binary-encounter-Bethe (BEB) theory on G0W0 levels//ωB97X-D3(BJ) run on gaseous GeBr4, name: germanium tetrabromide (remark: not checked against measurements) finished: total ionisation cross section σ_ion for 100 eV electrons = 18.2 Å², total ionisation cross section σ_ion for 200 eV electrons = 13.5 Å², total ionisation cross section σ_ion for 500 eV electrons = 7.48 Å², total ionisation cross section σ_ion for 1000 eV electrons = 4.43 Å²
RPBE//rev-vdW-DF2 run on reaction Rh(acac)(cod)* → Rh(cyclo[CH2CH2CHCHCH2CHCHCH])(acac)* + H* on Rh(111) precovered with 23.5 B per nm², 1.57 nm² cell, acac: acetylacetonate, cod: 1,5-cyclooctadiene (remark: the layer has a lower arrangement that the search missed; the surface itself rearranges; the search may have missed a lower arrangement of the layer; it binds differently on the clean surface) finished: ETS(covered) − ETS(clean), both relative to the gas phase = 0.25 eV
PBEsol run on bare Ru(0001), band of the Ru-C stretch of CH bonded to two C and Ru (mixed with the skeletal bend at CH bonded to two C and Ru; the lower in wavenumber of 2 such; 2 modes per cell) at the reacting site after the step RuCp2 → Ru(C5H5)* + C5H5*, 1.0 nm² cell (remark: not checked against measurements; the product may have lower forms) finished: infrared intensity I⊥ (per cell, field perpendicular to the surface plane) = 0.1 km/mol
HSE06 run on monoclinic Ga2O3, F_O-Fe_Ga pair, charge +1, spin 5/2, on the O site with 3 Ga at a mean 1.91 Å and the Ga site with 6 O at a mean 2.00 Å, about C1 symmetry, nucleus: Ga with 4 O at 1.83 to 1.86 Å, 3.35 Å from the atom with the most spin (remark: the isotropic part lacks core polarization) finished: principal value of A(⁶⁹Ga) closest to zero = 5.32 MHz, middle principal value of A(⁶⁹Ga) by magnitude = 5.87 MHz, ⁶⁹Ga principal hyperfine coupling constant (largest in magnitude) = 8.22 MHz
rev-vdW-DF2 run on (0001)-oriented α-Al2O3 with a hydroxylated surface (15.3 bridging OH sites/nm²), band of the bend of OH bonded to two Al and Ru (the lower in wavenumber of 2 such; one mode per cell) at the reacting site after the step Ru(dmbd)(CO)3 → Ru(dmbd)(CO)2* + CO (dmbd = 2,3-dimethylbutadiene), cell area 1.4 nm² (remark: such values missed their lab check in r2SCAN+rVV10; the product may have lower forms) finished: harmonic frequency = 840 cm^-1
HSE06 on r2SCAN+rVV10 geometries run on a free-standing (100) film of 5 cation layers cut from antipolar orthorhombic (Pbca) Hf0.5Zr0.5O2, indexed on a 10.0 × 5.2 × 5.1 Å cell, Hf and Zr in alternate planes, bare (remark: not checked against measurements; it may have no barrier to the lower form; only metastable) finished: E_surf (mean of both faces) = 1.92 J/m2, relative energy ΔE referenced to monoclinic P21/c bulk = 691.1 meV per cation, size of the vacuum-level shift from one face to the other = 0.29 eV
ωB97M-V//r2SCAN+rVV10 run on acetylacetone (enol) adsorbed on β-Si3N4(10-10) with 4.5 NH2 and 4.5 NH per nm², coverage 0.76 per nm², intact (remark: not checked against measurements; at best metastable, as a reacted form is lower in r2SCAN+rVV10) finished: ΔE_ads (negative means binding) = -0.93 eV
r2SCAN+rVV10 run on tetragonal P42/nmc Hf0.5Zr0.5O2 with C occupying 1.56% of anion sites and compensating V_O on 1.56% of O sites, zero stress, one Hf16Zr16CO62 special quasirandom structure (SQS) (remark: not checked against measurements) finished: smallest pseudocubic lattice constant = 5.080 angstrom, intermediate pseudocubic lattice parameter = 5.081 angstrom, longest edge of the pseudocubic cell = 5.170 angstrom
DD-r2SCAN run on alpha-quartz SiO2 (P3221), Al on Si's site next to interstitial Cu, in its lowest form at each charge (remark: the supercell may bias an open shell's anisotropy; not checked against measurements) finished: biaxial strain coefficient of the formation energy ((001) plane, tensile strain positive) in charge state +1, Fermi energy at the valence-band maximum = -88 meV/%, dE_f/dε for uniaxial stress ∥ [100] (ε > 0 in tension, q = +1, EF = E_VBM, min. over orientations) = -79 meV/%, strain coefficient of the formation energy (tension positive) for uniaxial loading along [100] with free lateral relaxation, most positive over orientations, charge +1, Fermi level at EV = -13 meV/%
HSE06-D3(BJ)//r2SCAN+rVV10 with a ωB97M-V cluster correction run on H-covered Si(001)-2×1, reaction Sn (second layer) + Si (top layer) → Sn (top layer) + Si (second layer) (direct exchange between the top two layers; the two bonded atoms swap places directly, with no adatom or vacancy to help), 2.36 nm² surface cell (remark: not checked against measurements) finished: Ea,fwd, largest local-minimum-to-saddle rise = 3.45 eV, reverse barrier (largest rise from a minimum to a saddle) = 3.35 eV
G0W0@ωB97X-D3(BJ)//ωB97X-D3(BJ) run on gaseous IrO2Br, name: bromodioxoiridium (remark: not checked against measurements) finished: ionisation energy of occupied level 1, counted from the highest, degenerate levels grouped = 10.2 eV, ionisation energy of occupied level 2, counted from the highest, degenerate levels grouped = 11.3 eV, ionisation energy of occupied level 3, counted from the highest, degenerate levels grouped = 11.5 eV, ionisation energy of occupied level 4, counted from the highest, degenerate levels grouped = 12.5 eV, ionisation energy of occupied level 5, counted from the highest, degenerate levels grouped = 13.1 eV, ionisation energy of occupied level 6, counted from the highest, degenerate levels grouped = 13.2 eV
binary-encounter-Bethe (BEB) theory on G0W0 levels//ωB97X-D3(BJ) run on gaseous Ru(acac)(cod), name: (acetylacetonato)(1,5-cyclooctadiene)ruthenium (remark: not checked against measurements) finished: total ionisation cross section σ_ion for 8 eV electrons = 0.165 Å², total ionisation cross section σ_ion for 10 eV electrons = 1.66 Å², total ionisation cross section σ_ion for 12 eV electrons = 3.96 Å², total ionisation cross section σ_ion for 15 eV electrons = 8.97 Å², total ionisation cross section σ_ion for 20 eV electrons = 18.8 Å², total ionisation cross section σ_ion for 30 eV electrons = 32.7 Å²